CaB2Se4 in Cccm, in the CaB2S4 lattice
functional: r2SCAN
ε(0): 9.0